{"compound": "dissociation of adsorbed CH3CO into adsorbed CH3C and O on the Co/Si-terminated CoSi2(110) surface", "method": "harmonic transition-state theory on r2SCAN+rVV10//rev-vdW-DF2", "remark": "the same calculation in rev-vdW-DF2 missed its lab check on barriers", "base-10 logarithm of the forward reaction rate constant in s⁻¹ at 200 °C": 6.2, "base-10 logarithm of the forward reaction rate constant in s⁻¹ at 300 °C": 7.3, "base-10 logarithm of the forward reaction rate constant in s⁻¹ at 400 °C": 8.1, "log10 of the reverse rate coefficient in s⁻¹ per surface site at 300 °C, for unit coverages of the reacting species": -4.7}
{"compound": "amorphous Si3N4 with 4.3 NH2 and 4.3 NH per nm²", "system": "C atom (in C4H8O; bonded to 2 H and 2 C; one of 2 alike) of reacted butanal (inserted into a surface Si-N bond), coverage 0.86 per nm²", "method": "PBEsol ΔSCF on r2SCAN+rVV10 geometries", "remark": "its lab check passed, but had no case like this; one small patch, and a learned potential made the glass; the surface is metastable, as it has a lower form; other products may be lower", "BE(C 1s) relative to E_vac of the surface prior to adsorption (single-line experimental calibration) [eV]": 289.12}
{"compound": "Nb(110) with 7.3 F per nm² on its terrace", "system": "etch step *NbOF2 + *F → NbOF3(g) (the Nb is an adatom, and takes F from the terrace), 1.23 nm² cell", "method": "r2SCAN+rVV10", "ZPE correction to Ea [eV]": 0.00, "zero-point vibrational energy correction to the reaction energy, final state the separated products [eV]": 0.01}
{"compound": "the gas-phase reaction Al(C2H5)2F → AlH(C2H5)F + C2H4", "method": "ωB97M-V//PBE0-D3(BJ)", "remark": "this method missed its lab check on main-group barriers", "single-step activation enthalpy at 298 K [kJ mol⁻¹]": 143.2}
{"compound": "first transition state for cleavage of the Si–O bond in the SiO2 cluster model Si(OH)3-OSi(OH)3 by OH⁻ in aqueous solution", "system": "2 further explicit waters, etchant at 1 mol/L, associative path; at this point: Si-O forms and H transfer", "method": "B3LYP-D4/C-PCM", "Si-O bond distance (bond to the leaving group) [Å]": 1.664, "magnitude of the imaginary frequency ν‡ [1/cm]": 564, "length of the forming Si–O bond [Å]": 1.975, "bond angle between the attacking and departing groups [degrees]": 88}
{"compound": "clean molybdenum (110) surface", "system": "reaction Mo(PhEt)2 → C16H19Mo* + H* (by C-H scission; Mo(PhEt)2 = bis(ethylbenzene)molybdenum) at a full inhibitor layer of 3-hexyne (bound by hexyne → C6H9* + ½ H2; 3.3 per nm²), less one molecule per cell,, in-plane cell area 1.54 nm², pressure of the gas 10 Pa", "method": "transition-state theory on optB88-vdW//r2SCAN+rVV10", "remark": "not checked against measurements; a structure isn't fully relaxed; with estimated vibrations", "lg of the reactive collision probability at the surface at 250 °C": -2.8}
{"compound": "Cl⁻ + CFI2⁺ ion-pair channel of gas-phase CFClI2 under electron impact", "method": "CCSD(T)//ωB97X-D3(BJ)", "remark": "not checked against measurements", "thermodynamic threshold energy at 0 K [eV]": 7.21}
{"compound": "Rh2LaSi2", "space_group": "I4/mmm", "system": "structure optimized with r2SCAN", "method": "r2SCAN+SOC", "specific Sharvin conductance, (001) plane [×10¹⁵ S/m²]": 0.566, "specific Sharvin conductance, (100) plane [×10¹⁵ S/m²]": 0.399, "specific Sharvin conductance, (110) plane [×10¹⁵ S/m²]": 0.390, "specific Sharvin conductance, (101) plane [×10¹⁵ S/m²]": 0.444, "specific Sharvin conductance, (111) plane [×10¹⁵ S/m²]": 0.419}
{"compound": "adsorbate-free Ge(100) with buckled Ge-Ge dimers in a p(2×2) arrangement", "system": "F atom (bonded to Ge of the surface; F-surface Ge 1.76 Å) of reacted XeF2 (split into Xe (with no bond to the surface) and 2 × F (on Ge)), surface coverage 0.78 nm⁻²", "method": "HSE06 ΔSCF on r2SCAN+rVV10 geometries", "remark": "its lab check passed, but had no case like this; other products may be lower", "BE(F 1s) relative to E_vac of the surface prior to adsorption (single-line experimental calibration) [eV]": 688.84}
{"compound": "polar orthorhombic (Pca21) ZrO2 with Ce on 25% of the cation sites", "system": "stress-free, one quasi-random Zr24Ce8O64 cell, single domain, axis 1 the long one and 3 along the polarization as counted from fluorite", "method": "r2SCAN meta-GGA", "remark": "not checked against measurements; the polar phase is strongly distorted; functionals disagree widely", "e33 piezoelectric coefficient [C m⁻²]": -0.75}
{"compound": "wurtzite AlN", "space_group": "P63mc", "system": "O on N's site next to a vacancy of Al, charge -1, spin 1/2, about C1 symmetry, nucleus: N with 3 Al at 1.80 Å, 3.45 Å from the atom with the most spin", "method": "DD-PBE0 on HSE06 geometries", "¹⁴N isotropic hyperfine coupling constant [MHz]": 3.78, "nitrogen-14 anisotropic hyperfine parameter (A∥ − a)/2 [MHz]": 2.62, "¹⁴N nuclear quadrupole coupling constant [MHz]": -0.34, "∫(ρ↑ − ρ↓) dV over the atom's Voronoi cell [electrons]": 0.049}
{"compound": "amorphous Ga-Zn oxide (Ga:Zn = 1:5)", "system": "O atom (bonded to 1 Ga and 3 Zn at 1.83 to 2.30 Å), defect-free, quenched sample 1", "method": "LAK on r2SCAN geometries", "remark": "such values missed their lab check; a learned potential made the glass", "¹⁷O C_Q [MHz]": 2.26}
{"compound": "cyclo[CH2CH2CH2CH2CHCH] adsorbed on Si-terminated C49-TiSi2(021) (axes a < c < b)", "method": "rev-vdW-DF2", "remark": "this method missed its lab check on binding energies", "adsorption free energy in the harmonic approximation at 200 °C and 10 Pa [eV]": 0.18, "adsorption free energy in the harmonic approximation at 300 °C and 10 Pa [eV]": 0.46, "adsorption free energy in the harmonic approximation at 400 °C and 10 Pa [eV]": 0.74}
{"compound": "amorphous SiO2 with 4.1 OH per 100 Å² of surface", "system": "tetrakis(dimethylamido)hafnium adsorbed on a full inhibitor layer of dichlorodimethylsilane (bound by SiMe2Cl2 + H* → SiC2H6Cl* + HCl; 2.8 per nm²), less one molecule per cell,, in-plane cell area 1.45 nm², pressure of the gas 10 Pa", "method": "transition-state theory on r2SCAN+rVV10", "remark": "not checked against measurements; one patch of a glass that a learned potential made; the slab has a lower form; with estimated vibrations", "log10 of the equilibrium fractional coverage by the intact molecule at 250 °C, ignoring reactions": -8.3}
{"compound": "Si–N bond cleavage in Si(NH2)3-NHBH2 (a cluster model of SiBN) by HF together with H3O⁺ in aqueous solution", "system": "explicit solvation by 3 extra waters, 1 molar etchant in preassociated form, associative channel", "method": "PBE0-D3(BJ)/SMD//B3LYP-D4", "remark": "this method missed its lab check; in ωB97M-V/SMD it lies below a neighboring minimum, so is no barrier from that side", "G(TS2) − G(separated reactants) for H transfer at 25 °C [kJ mol⁻¹]": -51.9}
{"compound": "F on O's site in amorphous InGaZnO4", "system": "at an O site originally bonded to Ga at 1.86 Å, Ga at 1.90 Å, Zn at 2.06 Å, In at 2.29 Å", "method": "HISS", "remark": "a learned potential made the glass; not checked against measurements; one site in one model", "reaction energy Er for occupying the vacant O site from ½F2 (charge state going from 0 to +1, electron chemical potential at the CBM, negative if downhill) [eV]": -4.72, "reaction energy Er for occupying the vacant O site from ½F2 (charge state going from +2 to +1, electron chemical potential at the CBM, negative if downhill) [eV]": -4.90}
{"compound": "interstitial O near the interface of amorphous Al2O3 on amorphous InGa3Zn2O8", "system": "2.9 Å into the amorphous Al2O3 from interface 2, bonded to 2 O at charge +2, bonded to 3 Al at charge -2", "method": "HSE06 hybrid DFT", "remark": "one site in one model; the glass itself may hold the carrier; this method missed its lab check", "0/-2 trap level above the valence band edge of amorphous InGa3Zn2O8 [eV]": 2.28, "separation between the amorphous InGa3Zn2O8 conduction-band edge and the 0/-2 trap level, EC − Et [eV]": 0.58, "0/-2 trap level above the valence band edge of amorphous Al2O3 [eV]": 1.96, "separation between the amorphous Al2O3 conduction-band edge and the 0/-2 trap level, EC − Et [eV]": 3.48}
{"compound": "formation of Al(N(CH3)2)(Me-amd)* and N(CH3)2* from the surface-bound amidinate complex Al(N(CH3)2)2(Me-amd) on the Al/Sc-terminated (111) facet of Al3Sc", "system": "Me-amd: N,N'-dimethylacetamidinate", "method": "RPBE//rev-vdW-DF2", "remark": "the barrier may be too low, as DFT didn't follow the whole path", "ETS − EIS, with the adsorbed reactant as initial state [eV]": 0.51, "apparent activation energy relative to the gas-phase reactant [eV]": 0.57}
{"compound": "B-doped wurtzite Al0.67Sc0.33N with B on 12.5% of cation sites", "system": "zero stress, one Al26Sc16B6N48 special quasirandom structure (SQS)", "method": "DFT-LDA", "ε11^S (static, ⊥ c)": 11.08, "low-frequency dielectric constant for E ∥ c, clamped cell": 17.91}
{"compound": "molybdenum disilicide", "system": "step along [1-10] on the (110) surface, C11b structure, unreconstructed, one layer high, from the vicinal (1 1 -1) surface with terraces 7.8 Å wide, third lowest-energy edge termination in PBEsol at midway chemical potentials, whose least coordinated atom is Mo with 5 neighbours, with 1 fewer Si atom per period than the crystal and its terraces would have", "method": "LDA on rescaled PBEsol geometries", "remark": "such dipoles came out smaller than the few measured ones", "step dipole per period along the edge (positive values lower the work function) [D]": 0.478}
{"compound": "dissociative attachment process e + SiHFCl → F⁻ + SiHCl in the gas phase", "method": "ωB97M-V//ωB97X-D3(BJ)", "remark": "not checked against measurements", "thermodynamic threshold energy at 0 K [eV]": 1.64}
{"compound": "ZB gallium arsenide", "system": "Si_As, charge -1, Td symmetry, local vibrational mode: the only one, 3-fold degenerate", "method": "r2SCAN meta-GGA", "Δω_harm (²⁸Si→³⁰Si at defect Si) [1/cm]": -10.5}
{"compound": "the reaction cyclo[CH2CH2CH2CHCH]* → cyclo[CH2CH2CHCHCH]* + H* on Ru(10-11)", "method": "RPBE//rev-vdW-DF2", "ETS − EIS, with the adsorbed reactant as initial state [eV]": 0.45, "apparent activation energy relative to the gas-phase reactant [eV]": -0.05}
{"compound": "an O vacancy in amorphous In-Ga oxide (In:Ga = 1:1)", "system": "Fermi level at the conduction band minimum, against ½O2", "method": "HISS", "remark": "a learned potential made the glass; not checked against measurements", "SD over samples of E_f,min + Em,LR, q = +2 [eV]": 0.28}